According to HSE06, ordered Rb0.5K0.5SbS2(100) in C2, #5 (15.2 Å thick film) has a surface energy σ of 0.21 J/m². According to HSE03, the (110) surface of CoNi2Sn4 in C2/m (7.6 Å film) (remark: doubtful: it includes the strain energy of another functional's geometry) has a surface energy σ of 1.26 J/m². According to r2SCAN+rVV10, the (110) surface of Zr2Pt2GaBi in I-42d (4.5 Å film) has a surface energy σ of 1.78 J/m². According to PET-OMat-S (machine-learned potential), Fe2Co4CGe2(101) in I4/mmm, #139 (16.5 Å thick film) has a surface energy σ of 1.62 J/m². According to PET-OMAD-S (machine-learned potential), Pb4SnSSe4(110) in C2/m, #12 (8.1 Å thick film) has a surface energy σ of 0.42 J/m². According to rev-vdW-DF2, Ta3Nb8(001) in C2/m, #12 (6.2 Å thick film) (remark: doubtful: it includes the strain energy of another functional's geometry) has a surface energy σ of 2.81 J/m². According to PBEsol, BiAlTe3(010) in P2_1/m, #11 (12.4 Å thick film) has a surface energy σ of 0.19 J/m². At the r2SCAN level, the (11-20) face of indium gallium zinc oxide (InGaZnO4) in R3m, #160 (5.0 Å thick film) (remark: doubtful: the cells may differ in a second way, such as a distortion that only some of them made, so their differences needn't come from the stated change) shows a surface energy σ of 1.36 J/m².